DFT-HSE06 run on Pd3Pt5Se8 [Pmmm] finished: computed Eg^dir = 0.40 eV, computed E_gap with SO coupling = 0.47 eV, calculated density = 9.21 g/cm3, energy relative to competing phases = 6 meV atom⁻¹
DFT-r2SCAN run on PdGa2 [Fm-3m] finished: heat of formation = -0.44 eV/atom
DFT-r2SCAN run on TiBeSi [P63/mmc] finished: bulk modulus B0 = 142 GPa
DFT-PBEsol run on LiThRh2 [P4/mmm] finished: heat of formation = -0.66 eV/atom
DFT-HSE06 run on CsNbO3 [R-3], temperature: 300 finished: HSE06 κph(300 K) along the crystallographic c axis from the Peierls–Boltzmann equation = 0.63 W m⁻¹ K⁻¹
DFT-r2SCAN run on Ag2InAlTe4 [I-4] finished: shear modulus G = 16 GPa, elastic modulus = 42 GPa
r2SCAN+rVV10 run on Tl3Ta2O6 [P63/mcm] finished: heat of formation = -2.15 eV/atom
DFT-r2SCAN run on Ge4Mo3N9 [P63/mmc] finished: calculated density = 6.48 g/cm3, energy relative to competing phases = 50 meV atom⁻¹, energy of cohesion = 5.05 eV/atom, density of states at the Fermi energy = 0.10 per eV per atom
DFT-r2SCAN run on KTe2O6 [R-3m] finished: net magnetic moment μ = 0.00 Bohr magnetons per atom
DFT-r2SCAN run on Si3N4 [P2/m], temperature: 300 finished: lattice thermal conductivity along [001] at 300 K obtained by solving the BTE with r2SCAN force constants = 113.61 W m⁻¹ K⁻¹; vs lab value: Si3N4 (β, P63/m): thermal conductivity = 180 W/(m K) (single crystal, along c, single grain within a sintered ceramic, thermoreflectance microscopy)
Boltzmann equation in r2SCAN run on zircon (ZrSiO4), temperature: 300 finished: mean κ_lat at T = 300 K obtained by solving the phonon Boltzmann equation with r2SCAN force constants = 21.54 W m⁻¹ K⁻¹, smallest principal value of the lattice thermal conductivity tensor at 300 K from the Boltzmann transport equation with r²SCAN = 20.22 W m⁻¹ K⁻¹, r2SCAN Boltzmann-transport lattice thermal conductivity anisotropy (highest/lowest direction) at 300 K = 1.20, mean ratio of phonon line width to phonon frequency at 300 K (DFT-BTE, r2SCAN) = 0.89 %, wave-like tunneling fraction of the lattice thermal conductivity at 300 K from the Boltzmann transport equation with r2SCAN = 1.67 %; vs lab value: thermal conductivity = 5.02 W/(m K) (zircon, ceramic, 298 K)
r2SCAN's bands fitted to HSE06's (with spin-orbit coupling) run on LuCuO3 [Pnma] finished: band gap used in the calculation (HSE06 with spin-orbit coupling) = 1.70 eV